DFT results

r2SCAN predicts that P-site-doped AlP (F-43m) with 3.8×10²⁰ Ge atoms per cm³ (1.56% of that sublattice) (periodic array of neutral dopants, at the undoped r2SCAN lattice, a competing form, site symmetry -43m) (remark: not checked against measurements) has an energy relative to the preferred form with site symmetry 3m of 0.03 eV, a mean nearest-neighbor distance of Ge of 2.441 Å, a displacement of Ge from the lattice site of 0.00 Å and a magnetic moment per dopant of 0.98 μB.